DFT results

At the PBEsol level, AgAl (P21/m) shows a density of states within about 0.4 eV of the Fermi level of 0.231 states/eV per atom.
According to r2SCAN+D3(BJ), S5Se3Sn2V2 (Cm, monoclinic) has a volume of 21.9 Å³/atom.
According to r2SCAN, Ba2Se4Si (Ama2, orthorhombic) has a lattice constant a of 10.61 Å, a lattice constant b of 11.03 Å and a lattice constant c of 7.732 Å.
According to PET-OMat-S (machine-learned potential), CuAg3Zn2Zr2Se8 (C2) has a volume of 26.0 Å³/atom.
At the r2SCAN level, a (101)-oriented surface of Ag2HgI4 (I-42m, tetragonal) (5.7 Å slab) shows an ionization energy of 6.15 eV.
At the r2SCAN level, a (111)-oriented surface of Cd3Zr (Pm-3m, cubic) (12.5 Å slab) shows a work function of 3.68 eV.
At the PBEsol level, an In atom occupying a Pd lattice site in GeNiPd (P4/nmm, tetragonal) (25% In substitution) shows a density of states within about 0.4 eV of the Fermi level of 0.487 states/eV per atom.
At the PET-OMat-S (machine-learned potential) level, HfNTi (P3m1, trigonal) shows a lowest optical phonon at the zone centre (negative if imaginary) of 159.7 cm⁻¹.
According to PBEsol, a neutral La-on-Ni antisite (site 1 of 5) in LaNi10Sc (Pmmm, orthorhombic) (24-atom host supercell) has a density of states within about 0.4 eV of the Fermi level of 1.067 states/eV per atom, a spin polarisation near the Fermi level of -8.12 %, a net spin moment of the cell of 1.526 μB and a largest spin moment on one atom of 0.149 μB.
At the PBEsol level, a (100)-oriented surface of NiRu4V3 (I4/mmm, tetragonal) (10.5 Å slab) shows a density of states within about 0.2 eV of the Fermi level of 1.049 states/eV per atom.
At the WC level, Ni2AuCu (P4mm) (remark: doubtful: it includes the strain energy of another functional's geometry) shows a formation energy of 0.09 eV/atom.
According to r2SCAN, a (100) film of K2CaBr4 (about 12 Å thick (on the ordered crystal's own axes), with Cl for the outermost Br) has an ionization energy of 6.28 eV.
According to SG4, Ge3TaTi4 (C2/c, monoclinic) has a density of states within about 0.4 eV of the Fermi level of 0.857 states/eV per atom.
According to PBEsol, a neutral missing Al atom (next to 1 As and 3 P) in Al2AsIn2P3 (P3m1, trigonal) (32-atom host supercell) (remark: doubtful: the moment doesn't fit the electron count, so bands are partly filled on this k-mesh) has a net spin moment of the cell of 1.52 μB and a largest spin moment on one atom of 0.211 μB.
According to HSE06, a (11-20) slab of FrLuSe2 (ca. 8 Å thick, in the ordered crystal's own setting, outermost Fr sites occupied by Rb) has a calculated band gap of 2.80 eV.
At the PBEsol level, an In atom occupying an Ag lattice site (site 1 of 2) in Ag3Au12Mn (P4/mmm, tetragonal) (substitution level 1/6) shows a lattice constant a of 4.107 Å, a lattice constant c of 16.02 Å, a mean distance from the doped site to its 12 nearest neighbours of 2.903 Å and a change in volume per atom of 0.711 %.